{"formula": "Hf5ZrN6", "sg": "P-62m", "case": "(10-10) surface, 4.7 Å film", "xc": "DFT (PBE)", "work function [eV]": 3.8}
{"formula": "A-lanthanum oxide (0001)", "case": "t_film = 18.6 Å", "xc": "PBEsol0", "calculated smallest direct gap [eV]": 6.226, "experimental value": "La2O3 (C-form, Ia-3): optical gap 5.6 eV (film, onset of strong absorption, UV absorption edge)"}
{"formula": "ordered MoS0.25Se1.75", "sg": "Cm", "case": "2D form, 1L", "xc": "r2SCAN+rVV10", "remark": "doubtful", "ionization energy [eV]": 5.6}
{"formula": "NaLiNb2Br12", "sg": "Pc", "case": "sheet, 2 layers", "xc": "PET-OMat-S+D3(BJ) (machine-learned potential)", "cleavage energy [J/m²]": 0.3}
{"formula": "ordered AlSe0.5S0.5", "case": "As_Se in a sheet, substitution level 1/9", "xc": "HSE06@PBE", "remark": "doubtful", "net spin moment of the cell [μB]": 1}
{"formula": "W2MoGe2Si4", "sg": "Imm2", "xc": "PET-OMAD-S (machine-learned potential)", "volume [Å³ per atom]": 14}
{"formula": "rock-salt BaS", "sg": "Fm-3m", "xc": "DFT (PBEsol)", "static dielectric constant": 15, "experimental value": "static permittivity 11.3"}
{"formula": "GeSiN2O", "sg": "Cm", "case": "neutral V_O (next to 2 Ge), 30 atoms per supercell", "xc": "HSE06@PBE", "calculated widest gap near the Fermi level [eV]": 4.153, "calculated gap between filled and empty levels [eV]": 4.153}
{"formula": "W3MoS8", "sg": "Cm", "xc": "PBE+D3(BJ)", "mean distance from W to its 6 nearest neighbours [Å]": 2.405}
{"formula": "tantalum titanium nitride TaTi3N4", "sg": "P-3m1", "case": "neutral Ta_Ti (site 2 of 2), vs. pure elements, 32 atoms/cell", "xc": "PET-OMat-S (machine-learned potential)", "formation energy [eV]": 1.1}
{"formula": "CsCl-type PdCu (110)", "case": "t_film = 8.5 Å", "xc": "DFT (PBE)", "surface energy [J/m²]": 1.4}
{"formula": "Fe-Co-Ni compound FeCoNi", "sg": "I4mm", "case": "(100) slab, t_film = 3.7 Å", "xc": "DFT (PBEsol)", "magnetic moment [μB per atom]": 1.8}
{"formula": "Fe2PdPtNi4", "sg": "Pmm2", "xc": "DFT (PBEsol)", "volume [Å³ per atom]": 12}
{"formula": "yttrium tantalum bromide YTaBr8", "sg": "P2", "xc": "PBE+D3(BJ)", "electron effective mass [electron masses]": 1.68}
{"formula": "ordered WS0.5Se1.5", "sg": "P2/m", "case": "2D form, thickness of 2 layers", "xc": "PBE0@PBE", "ionization energy [eV]": 5.3}
{"formula": "Zr2Sn2S7Se", "sg": "P3m1", "case": "Sb_Sn (site 1 of 2), with 25% antimony", "xc": "PBE+D3(BJ)", "calculated gap between filled and empty levels [eV]": 0.000}